amorphous InGaZnO4, Zn atom (neighbours O at 1.92, 1.96 and 1.97 Å; nearest metal Ga at 2.94 Å; 1.75 Å from the defect) with the most spin in its sphere at an O vacancy (charge +1; the missing O was bonded to 3 In and 1 Zn; nearest metals Zn at 1.8 Å, In at 2.2 Å, In at 2.4 Å, In at 2.5 Å and Zn at 3.0 Å) by LAK on r2SCAN geometries (remark: a learned potential made the glass; this form is never the stable one in HSE06) → integrated s spin density within the atom's PAW sphere 0.071 electrons, p-projected spin density integrated over the atomic PAW sphere 0.062 electrons, d spin density integrated over the atom's PAW sphere -0.001 electrons